crystal & symmetry & case & theory & net magnetic moment of the simulation cell (spin only) [μB] & max. atomic spin moment m$_s$ [μB] \\
\hline
GeSi$_2$N$_4$ & Cc & neutral germanium monovacancy (V$_\text{Ge}$), cell size N$_{atoms}$ = 28 & PBE+D3(BJ) & 4 & 0.608 \\